Calculated properties

Au2InGaTe4 [I222], (010) surface
functional: r²SCAN
ionization potential (IP): 5.58 eV

CuSbTe2(001) surface [No. 62]
functional: r²SCAN
ionization potential (IP): 4.97 eV

ScBr2Cl(100) surface [No. 12]
functional: r2SCAN+rVV10
ionization potential (IP): 7.56 eV

SrLaAlTiO6(110) surface [No. 216]
functional: r²SCAN
ionization potential (IP): 6.45 eV